DFT results

| formula | symmetry | case | method | remark | result |
|---|---|---|---|---|---|
| amorphous multicomponent oxide with In, Ga and Zn cations in a mole ratio of 5:1:3 | - | O atom (bonded to 1 In, 2 Ga and 1 Zn at 1.83 to 2.32 Å), quenched sample no. 1, free of defects | HSE06 on r²SCAN geometries | such values missed their lab check; a learned potential made the glass | quadrupole coupling C_Q of ¹⁷O 3.15 MHz |
| Li2AgPb | F-43m | r2SCAN structure | r²SCAN | - | mean Fermi velocity 10.7 ×10⁵ m/s |
| amorphous Al2O3 with 7.2 OH per nm² | - | Ga atom (bonded to 3 C, and to O of the surface) of intact adsorbed GaEt3, coverage 0.90 per nm² | HSE06 ΔSCF on r²SCAN+rVV10 geometries | not checked against measurements; one small patch, and a learned potential made the glass; the surface is metastable, as it has a lower form | core-level Ga 2p3/2 binding-energy shift (relative to Ga bonded to 3 C in gaseous GaEt3) -1.77 eV |
| zincblende SiGe | - | C interstitial, ordered alloy, total magnetic moment 1 μB for q = +1 and 0 μB for q = 0 | DD-r²SCAN + one-dimensional multiphonon theory with HSE06 coupling | such values missed their lab check badly, and real capture can be far faster | direct multiphonon capture cross-section at 300 K (hole capture at charge 0) 2.1e-15 cm² |